Calculated properties

[RPBE at r2SCAN's lattice] 4H-SiC in P63mc, Si on C's site next to Si on C's site, 4H polytype, charge +1, Cs symmetry: average distance between the defect Si atom and 4 neighboring Si atoms = 2.185 Å